First-principles data

According to r²SCAN, RbNaV2O6 (space group C2/c) has an electron effective mass mn* (density of states) of 13 m_0, a conduction-band effective DOS at room temperature of 1.1e+21 cm⁻³, an energy distance from the lowest conduction band to the next of 0.00 eV, a valence-band hole effective mass of 19 m_0, a DOS effective mass m*_DOS (holes) of 23 m_0 and a valence band effective density of states Nv at room temperature of 2.7e+21 cm⁻³.
According to HSE06, Fr2RbHgF6 (space group Fm-3m) has a calculated minimum direct energy gap of 1.22 eV.
At the r²SCAN level, CaV2As2 (space group I4/mmm) shows an orbital-resolved DOS at EF for Ca 3d (eV⁻¹ per Ca atom) of 0.11, an orbital-resolved DOS at EF for V 3d (eV⁻¹ per V atom) of 1.01, an orbital-resolved DOS at EF for As 4s (eV⁻¹ per As atom) of 0.039 and an orbital-resolved DOS at EF for As 4p (eV⁻¹ per As atom) of 0.18.
At the r²SCAN level, LaSc2Al3 (space group P4/mmm) shows a bandwidth of hyperbolic dispersion of 0.08 eV and an average interband ε₂ between 800 and 2500 nm of 36.
At the r²SCAN level, SrCa5Mg2 (space group Immm) shows a net magnetic moment μ of 0.1 μB/atom.
At the r²SCAN level, ErMnGe (space group Pnma) (remark: metallic, and in good metals electrons carry most of the heat) shows a K/μ of 1.54, a longitudinal speed of sound of 4.35 km s⁻¹, a shear sound velocity of 2.57 km s⁻¹, an average speed of sound of 2.85 km s⁻¹, a θD of 316 K and a minimal lattice thermal conductivity (k_min) of 0.73 W/m·K.
At the r²SCAN level, Zr10AuBi6 (space group P-31m) shows a Bi 6p orbital occupancy per atom of 3.5 and a normalized first moment of the occupied Bi 6p projected density of states about EF of -3.68 eV.
At the r²SCAN level, Rb3AgPu2O9 (space group P-3m1) shows an energy separation to the next valence band of the same spin of 0.00 eV.
According to r²SCAN, LaRh2Sn (space group R-3m) has an unscreened free-electron (Drude) plasma energy of 4.14 eV, a smallest eigenvalue of the unscreened plasma frequency tensor of 3.39 eV, a lowest volume plasmon energy Ep of 11.15 eV, a total solar absorptance of an opaque surface of 43 %, a daylight transmittance of a 10 nm film of 23 % and a bandwidth of hyperbolic dispersion of 0.00 eV.
According to r²SCAN, LaBiO2S (space group P21/m) has an effective mass of holes in a direction inclined at 7° to [101] of 0.48 m_0, a b-axis hole effective mass of 3.7 m_0 and an effective mass of holes in a direction inclined at 17° to [10−1] of 4.4 m_0.
According to r²SCAN+rVV10, RbPoS3 (space group P-1) has a me* (10° from [100]) of 0.24 m_0, an effective electron mass at 11° to the b* axis of 1.1 m_0 and an effective electron mass at 18° to the ab-plane normal of 3.4 m_0.
According to r²SCAN, Y4SbPS2 (space group P2/m) has a distance between the nearest yttrium and sulfur atoms of 2.78 Å, a distance between the nearest yttrium and phosphorus atoms of 2.83 Å and a distance between the nearest yttrium and antimony atoms of 2.96 Å.
According to r²SCAN, Ba2Rh3IrSn4 (space group P-4m2) has a free-carrier plasma frequency of 3.37 eV, a √⟨v_F²⟩ of 4.12 ×10⁵ m/s, an interconnect figure of merit ρλ of 19.2 ×10⁻¹⁶ Ω m², a ħω_p,min of 1.69 eV, a maximum plasma energy ħω_p of 3.95 eV and a figure of merit ρλ along the optimal transport axis of 13.9 ×10⁻¹⁶ Ω m².
At the r²SCAN level, Cr2RuN (space group R3m) shows a second-order elastic constant C11 of 405 GPa, a second-order elastic constant C12 of 96.2 GPa, a second-order elastic constant C13 of 114 GPa, a second-order elastic constant C33 of 465 GPa, a second-order elastic constant C44 of 117 GPa and a second-order elastic constant C14 of -2.6 GPa.
At the r²SCAN+U level, Sr2YCu2FeO7 (space group Ima2) shows an energy separation to the next valence band of the same spin of 0.00 eV.
According to HSE06, Li2VF5·H2O (space group P-1) has a calculated minimum direct energy gap of 3.71 eV.
At the r²SCAN+rVV10 level, LiHgGaCl4 (space group C2/m) shows a magnitude of the Ga quadrupole coupling constant of 3.49 MHz and a Ga NQR frequency ν_NQR (highest line) of 1.96 MHz.
According to r²SCAN+rVV10, Rb3CaMg2Br9 (space group P-3m1) has a calculated band gap Eg of 4.4 eV.
At the r²SCAN+rVV10 level, Cs2HfCl8 (space group C2/m) shows a b-axis hole effective mass of 1.4 m_0, a hole effective mass at 20° from the normal to the bc plane of 5.0 m_0 and a hole eff. mass (20° from c) of 23 m_0.
At the r²SCAN+rVV10 shifted to the HSE06 gap level, Si2NCl5 (space group P21/c) shows a photon energy hν at the 1 per micron onset of direct absorption of 7.17 eV, a calculated blueshift of the absorption onset from the bandgap of 0.42 eV, a photon energy hν at the 10 per micron onset of direct absorption of 7.44 eV, a direct contribution to the absorption coefficient at 589 nm of 0.00 per μm and a photovoltaic efficiency limit of a 0.5 μm film from direct optical transitions of 0.0 %.
According to r²SCAN+U+rVV10, K2TlCuBr5 (space group Cmc21) has a main component Vzz of the EFG tensor at Tl of -6.65 ×10²¹ V/m², a thallium electric field gradient (EFG) asymmetry parameter of 0.16, a main component Vzz of the EFG tensor at Cu of 2.56 ×10²¹ V/m², a copper electric field gradient (EFG) asymmetry parameter of 0.14, a magnitude of the Cu quadrupole coupling constant of 13.6 MHz and a Cu NQR frequency ν_NQR (highest line) of 6.84 MHz.
According to r²SCAN, Ba4NpZr3O12 (space group Im-3m) has a net magnetic moment μ of 0.0 μB/atom.
At the r²SCAN level, Ba(NH3)(BH4)2 (space group Pnma) shows a main component Vzz of the EFG tensor at Ba of -6.87 ×10²¹ V/m², a barium electric field gradient (EFG) asymmetry parameter of 0.12, a magnitude of the Ba quadrupole coupling constant of 39.2 MHz, a Ba NQR frequency ν_NQR (highest line) of 19.7 MHz, a main component Vzz of the EFG tensor at N of -7.30 ×10²¹ V/m² and a nitrogen electric field gradient (EFG) asymmetry parameter of 0.03.
At the r²SCAN+rVV10 shifted to the HSE06 gap level, TlThSe2Cl (space group P21/m) shows a photon energy hν at the 1 per micron onset of direct absorption of 3.10 eV, a calculated blueshift of the absorption onset from the bandgap of 0.44 eV, a photon energy hν at the 10 per micron onset of direct absorption of 3.50 eV, a direct contribution to the absorption coefficient at 589 nm of 0.00 per μm and a photovoltaic efficiency limit of a 0.5 μm film from direct optical transitions of 3.5 %.